Calculated properties

According to DFT (r2SCAN), In<sub>2</sub>MgO<sub>6</sub>Zn<sub>2</sub> (space group R3m, rhombohedral) (biaxially strained by +1% in the (11-20) plane) has an energy relative to the unstrained cell of 1.470 meV/atom and a mean in-plane stress, positive in tension of 1.861 GPa. According to DFT (PBEsol), WMoIrPt (space group Pmmm) has a formation energy of -0.30 eV/atom. According to PET-OMat-S+D3(BJ) (machine-learned potential), S<sub>4</sub>TeZr (space group P2/m, monoclinic) (+1.8% shear deformation between [100] and [010]) (remark: without LO-TO splitting) has a highest zone-center phonon of 312 cm-1. According to PET-OMat-S (machine-learned potential), MnBeZn2O4 (space group I-42m) (-2.4% uniaxial strain along [110]) has a volume of 11.0 Å³/atom. According to MS2, CsCl-type MnRh (constrained to the RhGa lattice) has a density of states within about 0.2 eV of the Fermi level of 0.653 states/eV per atom, a mean Fermi velocity of 4.599 10⁵ m/s, a spin polarisation near the Fermi level of 80.43 % and a largest spin moment on one atom of 3.478 μB. In the lab, unstrained MnRh (tetragonal CuAu (L1_0) type, P4/mmm) shows an ordered moment of 2.3 μB (for Mn, 77 K, neutron diffraction). According to DFT (r2SCAN), AcN<sub>4</sub>PZn<sub>2</sub> (space group I-42m, tetragonal) (biaxially strained by +2.25% in the (100) plane) has an energy relative to the unstrained cell of 8.423 meV/atom and a mean in-plane stress, positive in tension of 4.596 GPa. According to hybrid DFT (HSE06), IrO<sub>3</sub> (iridium trioxide) (space group P6<sub>3</sub>22, hexagonal) has a volume of 10.3 Å³/atom. According to AM05, ScNbO4 (space group Cmc21) (+0.8% biaxial strain in the (001) plane) has a volume of 12.9 Å³/atom.